{"compound": "GaTe", "system": "2D sheet, lattice fixed to that of GaSe", "method": "PBE0@PBE", "conduction band minimum below the vacuum level [eV]": 2.97}
{"compound": "W2SeTe3", "system": "2D sheet, uniaxial strain ε_yy = +3%, y in-plane and ⊥ shortest lattice vector", "method": "rev-vdW-DF2", "remark": "doubtful", "conduction band minimum below the vacuum level [eV]": 3.69}
{"compound": "PbO", "system": "2D sheet, ε_yy = +3%, other strain components zero, y in-plane and ⊥ shortest lattice vector", "method": "PBEsol", "conduction band minimum below the vacuum level [eV]": 2.17}
{"compound": "GeSb2Se4", "system": "2D sheet", "method": "HSE06@PBE", "remark": "doubtful", "conduction band minimum below the vacuum level [eV]": 4.53}
{"compound": "MoSSe", "system": "sheet", "method": "LAK", "remark": "doubtful", "conduction band minimum below the vacuum level [eV]": 4.73}
{"compound": "SnI2", "system": "2D sheet", "method": "rSCAN", "conduction band minimum below the vacuum level [eV]": 3.70}
{"compound": "BiSbSeTe2", "system": "2D sheet", "method": "PBE+D3(BJ)", "remark": "doubtful", "conduction band minimum below the vacuum level [eV]": 4.33}
{"compound": "Cu2Ga2SSe3", "system": "2D sheet", "method": "r²SCAN", "remark": "doubtful", "conduction band minimum below the vacuum level [eV]": 5.24}